{"formula": "Si2N2O", "sg": "Cmc21", "case": "vacancy of N next to a vacancy of Si, in its lowest form at each charge", "xc": "DD-r2SCAN", "remark": "not checked against measurements", "E(+1/0) - E_VBM [eV]": 1.78, "pressure coefficient of the energy separation from the VBM up to the (+1/0) level [meV/GPa]": 1, "pressure derivative of the (+1/0) level depth below the conduction-band minimum [meV/GPa]": 62}
{"formula": "clean W(110)", "case": "bis(ethylbenzene)molybdenum adsorbed on a full inhibitor layer of bis(dimethylamino)dimethylsilane (bound by SiMe2(NMe2)2 → SiC4H12N* + C2H6N*; 1.3 per nm²), less one molecule per cell,, 1.48 nm² periodic slab model", "xc": "r2SCAN+rVV10", "remark": "not checked against measurements; a structure isn't fully relaxed; crowded by its periodic images", "non-dissociative adsorption energy (negative if bound) [eV]": -3.01}
{"formula": "SiO₂/Si₀.₇₅Ge₀.₂₅(001) interface with the Si₀.₇₅Ge₀.₂₅ strained to Si", "case": "Si dangling bond (backed by two Si and one Ge, a centre of the Pb family) near the interface, 0.9 Å into the Si0.75Ge0.25 from interface 1, total charge 0, reaction: Si-H + HF → Si-F + H2", "xc": "HISS", "remark": "one path at one site in one model; the products have a lower arrangement; not checked against measurements", "product-state energy referenced to the isolated neutral passivated defect and gaseous HF [eV]": -0.57}
{"formula": "rock salt GaN with Mg on 4.17% of the cation sites and Ti on 4.17% of the cation sites", "case": "stress-free, one quasi-random Ga44Mg2Ti2N48 cell", "xc": "r2SCAN+rVV10", "effective coordination number of nitrogen": 6.0, "average first-shell bond length of N [Å]": 2.106}
{"formula": "the gas-phase dissociative ionization e⁻ + SiCl(OMe)3 → Si(OMe)3 + Cl⁺ + 2 e⁻", "xc": "ωB97M-V//ωB97X-D3(BJ)", "remark": "not checked against measurements", "thermochemical threshold at 0 K [eV]": 18.25}
{"formula": "clean Rh(111)", "case": "S atom (bonded to 3 Rh of the surface) of adsorbed atomic S, 1.01 nm⁻² coverage", "xc": "RPBE ΔSCF on r2SCAN+rVV10 geometries", "Fermi-referenced S 2p3/2 XPS binding energy calibrated to a single measured peak [eV]": 161.67}
{"formula": "Ge(100)-(2×1), with one OH and one H on each dimer, and every OH on the same side of the row", "case": "reaction O-H* + HfCl4 → O-HfCl3* + HCl (first ligand exchange), 1.28 nm² cell", "xc": "ωB97M-V//r2SCAN+rVV10", "remark": "r2SCAN+rVV10 missed its lab check on barriers", "barrier height referenced to the adsorbed state [eV]": 0.97, "saddle-point energy relative to the separated reactants [eV]": -0.90, "Eb,rev referenced to the adsorbed products [eV]": 0.07, "energetic span of the reaction path, desorption included (largest rise from any state to a later one) [eV]": 1.00}
{"formula": "gas-phase dissociation BCl2(NHMe) → BCl(NHMe) + Cl", "xc": "ωB97M-V//ωB97X-D3(BJ)", "remark": "not checked against measurements", "ΔE_diss(0 K) [eV]": 5.28}